1. Al₃In₃PAs₅ (P1, No. 1): HSE06 theoretical band gap 1.7 eV
2. Pd₂AuBi₄ (R3̄m, No. 166): HISS theoretical band gap 0.0 eV
3. Sc₄PdAu₂Ga (R3̄m, No. 166), neutral palladium antisite on the gold site (PdAu), simulation box of 32 atoms: r2SCAN mean outward shift of the defect site's first shell of neighbours -0.012 Å, largest shift of a host atom 0.215 Å
4. PdPtSn (P6̄2m, No. 189), substitutional aluminum on the tin site (AlSn) (next to 6 Pd and 3 Pt), 1-in-9 replacement: PBEsol (remark: doubtful: it relaxed to a cell whose proportions differ from the given one's by over 8%) substitution energy -0.7 eV
5. Sr₃Ca₃As₄P₂ (P6̄2m, No. 189): HLE16 theoretical widest gap near the Fermi level 0.593 eV, theoretical gap between filled and empty levels 0.593 eV
6. Ag2InGaTe4 (I-42m), (100) surface, 15.7 Å film: PBEsol ionization potential 4.5 eV
7. LiSb₃O₄Cl₂(110) (Amm2, No. 38), film thickness 3.7 Å: HISS ionization potential 6.5 eV
8. Hf₃Si₂(101) (P4/mbm, No. 127), film thickness 4.8 Å: HSE06 (remark: doubtful: it includes the strain energy of another functional's geometry) surface energy 2.5 J/m2
9. Mg₄PdAu₂(0001) (R3̄m, No. 166), film thickness 14.6 Å: r²SCAN+SOC surface energy 0.9 J/m2
10. FrSbO3 (P-1), neutral O vacancy, 30-atom cell: HSE06 theoretical widest gap near the Fermi level 2.387 eV, theoretical gap between filled and empty levels 2.387 eV
11. Sr₂ScAgTe₄ (P2/m, No. 10): r2SCAN (remark: doubtful) electron effective mass 0.50 m_e
12. HfCuSn (P6₃mc, No. 186), substitutional titanium on the hafnium site (TiHf), 1-in-12 replacement: r²SCAN+SOC density of states within about 0.4 eV of the Fermi level 0.369 states/eV per atom
13. Rb₂NaHgF₆ (I4/m, No. 87): HISS (remark: doubtful: the average over energy may be far from the value at the Fermi level itself, and can even change the other way) density of states within about 0.4 eV of the Fermi level 0.275 states/eV per atom
14. CaIn3 (P63/mmc), neutral B interstitial, 24-atom cell: LDA density of states within about 0.4 eV of the Fermi level 0.483 states/eV per atom
15. Pb₂ZrTiO₆ (Cm, No. 8), substitutional yttrium on the zirconium site (YZr), 1-in-4 replacement: r2SCAN substitution energy 2.8 eV
16. Na₂MnNiO₄ (P2/m, No. 10): PBEsol (remark: doubtful: the moment doesn't fit the electron count, so bands are partly filled on this k-mesh) density of states within about 0.4 eV of the Fermi level 0.308 states/eV per atom, spin polarisation near the Fermi level -9.32 %, largest spin moment on one atom 2.657 μB
17. Na2LiCa6N3Te3 (C2/m): PBEsol (remark: doubtful: it relaxed to a cell whose proportions differ from the given one's by over 8%) energy of mixing from LiCa2NTe and NaCa2NTe in the P4/mmm structure 1.570 meV/atom
18. Mn3Fe4 (C2/m), (100) surface, 8.0 Å film: TM work function 4.1 eV
19. YSc₂S₃(101̄0) (P3̄m1, No. 164), film thickness 12.9 Å: r²SCAN+SOC work function 3.7 eV
20. LuNbO₄(110) (C2/m, No. 12), film thickness 11.3 Å: r2SCAN surface energy 0.7 J/m2
21. SnSi8C (R3m), (11-20) surface, 5.6 Å film: PBEsol surface energy 0.8 J/m2
22. Hf₆Ga₂N (P3̄m1, No. 164): rVV10 formation energy -0.5 eV/atom
23. La3Se4 (I-43d), Br substituting for Se, 1 in 16: r2SCAN density of states within about 0.4 eV of the Fermi level 0.695 states/eV per atom
24. Ba₂LaTaO₆ (C2/m, No. 12), substitutional lead on the tantalum site (PbTa), 1-in-4 replacement: r2SCAN substitution energy 9.8 eV